* gaseous Rh(CH3O)3: ωB97M-V//ωB97X-D3(BJ) ground-state spin multiplicity 1
* gaseous VEt4⁻, anion of: tetraethylvanadium: ωB97M-V//ωB97X-D3(BJ) spin multiplicity of the ground state 3